HSE06+D3 predicts that Cu$_{5}$TeS$_{4}$ in P$\bar{3}$m1, No. 164 has a largest atomic moment of 0.07 μB and a magnetisation of 0.01 T.
DFT (r2SCAN) gives BiRhRuO$_{6}$ in Cc, No. 9 a largest atomic moment of 1.19 μB, a magnetisation of 0.00 T, a size of the spin polarisation at Fermi level of 0.00 % and a lead of parallel spins over the best other order of -115 meV per magnetic atom.
r2SCAN+U gives La$_{8}$Cu$_{8}$MnO$_{17}$ in P3m1, No. 156 a largest atomic moment of 3.96 μB, a magnetisation of 0.00 T and a lead of parallel spins over the best other order of -18 meV per magnetic atom.
r2SCAN+U gives CuBeO$_{2}$ in P$\bar{4}$m2, No. 115 a largest atomic moment of 0.64 μB, a magnetisation of 0.00 T and a lead of parallel spins over the best other order of -15 meV per magnetic atom.
r2SCAN+U predicts that orthorhombic SrNiHf2O6 in Cmcm, no. 63 has a largest atomic moment of 1.66 μB, a magnetisation of 0.00 T and a lead of parallel spins over the best other order of -68 meV per magnetic atom.
r2SCAN+U+rVV10 gives (H$_{3}$O)Fe$_{2}$O(AsF$_{6}$)$_{4}$F in Pmc2$_{1}$, No. 26 a largest atomic moment of 3.77 μB, a magnetisation of 0.00 T and a lead of parallel spins over the best other order of -175 meV per magnetic atom.
r2SCAN+rVV10 predicts that Mo$_{2}$Se$_{5}$ in C2/m, No. 12 (remark: the magnetic order is undecided) has a largest atomic moment of 0.28 μB, a magnetisation of 0.01 T and a size of the spin polarisation at Fermi level of 15 %.
DFT (r2SCAN) gives Fe$_{4}$Pt$_{2}$CuGa in I4/mmm, No. 139 a largest atomic moment of 3.01 μB, a magnetisation of 1.34 T, a size of the spin polarisation at Fermi level of 49 % and a lead of parallel spins over the best other order of 51 meV per magnetic atom.
r2SCAN+U predicts that NiAl$_{2}$O$_{3}$(O$_{2}$) in C2/c, No. 15 has a largest atomic moment of 1.68 μB and a lead of parallel spins over the best other order of -11 meV per magnetic atom.
DFT (r2SCAN) gives Nb$_{2}$FeCo in C2/m, No. 12 a largest atomic moment of 2.59 μB, a magnetisation of 0.25 T and a lead of parallel spins over the best other order of -11 meV per magnetic atom.
DFT (r2SCAN) gives CaMgFeTe$_{3}$ in P2$_{1}$/m, No. 11 a largest atomic moment of 3.37 μB, a magnetisation of 0.00 T, a size of the spin polarisation at Fermi level of 0.00 % and a lead of parallel spins over the best other order of -120 meV per magnetic atom.
r2SCAN+U predicts that SrLaMnFeO$_{6}$ in R3, No. 146 has a largest atomic moment of 3.91 μB, a magnetisation of 0.80 T and a lead of parallel spins over the best other order of 6 meV per magnetic atom.